Computed values

r2SCAN+rVV10 gives a cubic ScPd₃(100)/NaCl-type NaI(100) junction (remark: this method failed a lab check: work of separation) a work of separation (WoS) of 0.805 J m-2.

r2SCAN+rVV10 predicts that Fm-3m CaSe(100) on P63mc CdS(10-10) has a work of separation (WoS) of 0.498 J m-2, a minimum atom–atom distance between film and substrate of 2.81 Å and a dipole-induced potential shift at the interface of -1.42 eV.

r2SCAN+rVV10 predicts that a cubic TiRu(100)/trirutile MgSb₂O₆(100) junction (remark: this method failed a lab check: work of separation) has a work of separation (WoS) of 4.32 J m-2.

r2SCAN+rVV10 predicts that a hexagonal Nb₅N₆(0001)/cubic InSb(111)B junction, lattice match 2 (remark: this method failed a lab check: work of separation) has a work of separation (WoS) of 1.65 J m-2.

r2SCAN+rVV10 gives a tetragonal SrHBr(001)/t-ZrO₂(001) junction a work of separation (WoS) of 0.206 J m-2, a minimum atom–atom distance between film and substrate of 3.12 Å and a dipole-induced potential shift at the interface of -0.0346 eV.

r2SCAN+rVV10 gives a rhombohedral MgPdF₆(01-12)/monoclinic LuNbO₄(010) junction a work of separation (WoS) of 0.753 J m-2, a minimum atom–atom distance between film and substrate of 2.16 Å and a dipole-induced potential shift at the interface of 0.921 eV.

r2SCAN+rVV10 predicts that F-43m LiZnN(110) on Imma MgB7(010) has a work of separation (WoS) of 2.55 J m-2, a minimum atom–atom distance between film and substrate of 1.49 Å and a dipole-induced potential shift at the interface of -0.0809 eV.

r2SCAN+rVV10 predicts that a TiO₂(101) (I4₁/amd)/tetragonal K₂HgO₂(110) junction has a work of separation (WoS) of 1.04 J m-2, a minimum atom–atom distance between film and substrate of 2.13 Å and a dipole-induced potential shift at the interface of 3.04 eV.